formula & symmetry & case & theory & remark & result & experiment \\
\hline
Y$_2$Sc$_4$AlGaN$_8$ & Cmmm, orthorhombic & - & HSE06 hybrid DFT & - & calculated band gap 1.46 eV & - \\
Ti$_2$CuAl & Cmmm, orthorhombic & neutral titanium antisite on the aluminum site (Ti$_{Al}$), 32-atom host supercell & vdW-DF2 & - & near-Fermi-level density of states (DOS, window half-width ≈ 0.4 eV) 1.015 states/eV per atom & - \\
Hf$_3$ZrO$_8$ & I-42m, tetragonal & bismuth substitutional on hafnium (Bi$_{Hf}$) (site 1 of 2), 1-in-6 replacement & RPBE & - & total magnetic moment per cell 1 μB; largest local spin magnetic moment μ$_{spin}$ 0.128 μB & - \\
sodium tetraselenophosphate(1 0 0) slab & P-42$_1$c, tetragonal & film 11.0 angstroms in thickness & PET-OMAD-S (machine-learned potential) & - & surface energy 0.27 J m⁻² & - \\
InGaN$_2$ & R3m, rhombohedral & germanium substitutional on gallium (Ge$_{Ga}$), 1-in-7 replacement & DFT (PBE) & - & unit-cell edge length a 3.401 Å; length of lattice vector c 16.77 Å; avg. dopant–NN distance (4 neighbors) 1.955 Å; per-atom volume change ΔV/V$_0$ 0.756 % & - \\
ZrTaAlC & P-3m1, trigonal & neutral interstitial aluminum (Al$_{i}$), 32-atom simulation cell, with respect to the elemental phases & DFT (PBEsol) & doubtful: it includes the strain energy of another functional's geometry & ΔE$_f$ 0.38 eV & - \\
H$_4$NF & P6$_3$mc, hexagonal & neutral vacancy on the hydrogen sublattice (V$_{H}$) (site 2 of 2), 36-atom host supercell & HSE06@PBE & doubtful & calculated largest energy gap near the Fermi level 4.314 eV & - \\
CuPt-ordered Ga$_2$PAs(11-20) slab & - & film 5.9 angstroms in thickness & HSE06@PBE & - & E$_{vac}$ − E$_{VBM}$ 5.59 eV & - \\
CdHgS$_2$ & P3m1, trigonal & arsenic substitutional on sulfur (As$_{S}$) (next to 1 Cd and 3 Hg), 1-in-18 replacement & DFT (PBEsol) & doubtful & total magnetic moment per cell 0.500 μB; largest local spin magnetic moment μ$_{spin}$ 0.078 μB & - \\
Sr$_2$HfZrO$_6$ & I4/m, tetragonal & potassium substitutional on strontium (K$_{Sr}$), 1-in-8 replacement & DFT (PBE) & - & unit-cell edge length a 5.820 Å; length of lattice vector c 8.353 Å; avg. dopant–NN distance (8 neighbors) 2.916 Å; per-atom volume change ΔV/V$_0$ 0.667 % & - \\
Sr2HfZrS2O4 & I4/m & - & MACE-MPA-0 (machine-learned potential) & doubtful: the cell and its end members may not have kept one structure & E$_{mix}$ (ref. Sr$_2$HfZrO$_6$ and Sr$_2$HfZrS$_6$, both I4/m) 84.44 meV/atom & - \\
magnesium metasilicate & C2/m, monoclinic & - & DFT (PBE) & - & calculated band gap 4.62 eV & MgSiO3 (enstatite, Pbca): band gap 8.8 eV (300 K, normal-incidence specular reflectance) \\
Ca$_4$F$_6$BrCl & Pm, monoclinic & - & DFT (PBEsol) & - & bulk elastic modulus 44 GPa & - \\
IrPt$_2$Cu$_3$ & P3m1, trigonal & gallium substitutional on platinum (Ga$_{Pt}$) (next to 6 Cu and 6 Pt), x_Ga = 12.5% & r2SCAN meta-GGA & - & near-Fermi-level density of states (DOS, window half-width ≈ 0.4 eV) 0.640 states/eV per atom; degree of spin polarisation around E$_F$ -9.71 %; largest local spin magnetic moment μ$_{spin}$ 0.572 μB & - \\
HfZrN(1 0 0) slab & Cmmm, orthorhombic & film 7.5 angstroms in thickness & AM05 & - & near-Fermi-level density of states (DOS, window half-width ≈ 0.2 eV) 0.748 states/eV per atom & - \\
HfZrTiN3 & P3m1 & (11-20) surface, 6.3 Å film & DFT (PBEsol) & - & surface energy 2.94 J m⁻² & - \\
Pd$_3$Pb$_2$S$_2$ & R-3m, rhombohedral & neutral vacancy on the palladium sublattice (V$_{Pd}$), 28-atom simulation cell, with respect to the elemental phases & DFT (PBEsol) & - & ΔE$_f$ 0.59 eV & - \\
WTiO$_4$(1 0 0) slab & Imm2, orthorhombic & film 8.0 angstroms in thickness & PET-OMat-S (machine-learned potential) & - & surface energy 0.50 J m⁻² & - \\
dhcp cobalt(0001) slab & - & film 14.1 angstroms in thickness & DFT-LDA & - & near-Fermi-level density of states (DOS, window half-width ≈ 0.2 eV) 0.930 states/eV per atom; degree of spin polarisation around E$_F$ -63.60 %; largest local spin magnetic moment μ$_{spin}$ 1.705 μB & - \\
rhombohedral ordered In$_{0.5}$Ga$_{0.5}$AlO$_{3}$ & R3, No. 146 & Cd substitutional on Ga, 1 out of 4 & r2SCAN meta-GGA & - & calculated largest energy gap near the Fermi level 3.287 eV; calculated HOMO-LUMO energy gap ΔE$_{HL}$ 0.000 eV & - \\
In$_4$GaP$_5$(1 0 0) slab & Imm2, orthorhombic & film 6.1 angstroms in thickness & HSE06@PBE & - & calculated band gap 1.14 eV & bulk Ga0.2In0.8P (alloy, F-43m): band gap 1.54 eV (single crystal, 300 K, direct, absorption) \\
β-lead(II) oxide & - & gallium substitutional on lead (Ga$_{Pb}$), 1-in-16 replacement & MACE-MPA-0 (machine-learned potential) & doubtful: it includes the strain energy of another functional's geometry & substitution energy E$_{sub}$ -0.16 eV & - \\
ZrTiVN$_3$(11-20) slab & P3m1, trigonal & film 4.6 angstroms in thickness & DFT (PBE) & - & electron work function 2.96 eV & - \\
Sc$_2$AlCu & P4/mmm, tetragonal & - & DFT (PBE) & - & mass density 4.026 g/cm³; mean nearest-neighbour distance 2.891 Å; average bond length from Cu to its 8 closest atoms 2.891 Å; average bond length from Al to its 8 closest atoms 2.891 Å & - \\